Calculated properties

PBEsol predicts that a (10-10) slab of AgCuNiSn (space group No. 166) (3.8-Å-thick slab) has a DOS near E_F (about ±0.2 eV) of 0.547 states/eV per atom.

r2SCAN predicts that Fe substituting for Cu in CuInCrS4 (space group Imma) (1 in 4) has a DOS near E_F (about ±0.4 eV) of 0.382 states/eV per atom, a spin polarization P close to the Fermi level of 50.43 %, a cell spin magnetic moment of 15.01 μB and a maximum local spin moment of 3.640 μB.

PBEsol predicts that Fe substituting for Co in CoGaGe (space group Pnma) (1 in 8) has a DOS near E_F (about ±0.4 eV) of 0.590 states/eV per atom.

MACE-MPA-0 (machine-learned potential) predicts that ordered Nb2Te2.5S0.5 (space group No. 8) has a formation energy from the elements of -0.55 eV atom⁻¹.

r²SCAN+SOC predicts that the (110) surface of CdSnSb2 (space group I-42d) (18.4 Å film) has a CBM depth below vacuum of 4.39 eV.

PET-OMat-S (machine-learned potential) gives Li2PbSnS2Se2 (space group No. 3) (remark: doubtful: it relaxed to a cell whose proportions differ from the given one's by over 8%) a formation energy from the elements of -0.78 eV atom⁻¹.

PET-MAD-S 1.6 (machine-learned potential) predicts that Ti6N5 (space group No. 12) has a lowest optical phonon frequency at Γ (imaginary shown as negative) of 223.6 1/cm.

PBEsol predicts that a (11-20) slab of BaPbF6 (space group No. 148) (11.1-Å-thick slab) has an E_surf of 0.19 J/m2.

BEEF-vdW predicts that a (10-10) slab of In2S (space group No. 157) (17.1-Å-thick slab) has an ionisation energy of 4.36 eV.

LDA predicts that InGa2As2Sb (space group I-4m2) (remark: doubtful: it includes the strain energy of another functional's geometry) has a formation energy from the elements of -0.20 eV atom⁻¹.

PBEsol predicts that the Br_{O} defect in Sc9In3O2 (space group No. 164) (site fraction 1/4) has a DOS near E_F (about ±0.4 eV) of 0.895 states/eV per atom.

PBEsol gives the neutral Ti_{Al} defect in Ti2Pt2Cu2InAl (space group No. 115) (cell size N_atoms = 32) a DOS near E_F (about ±0.4 eV) of 0.471 states/eV per atom.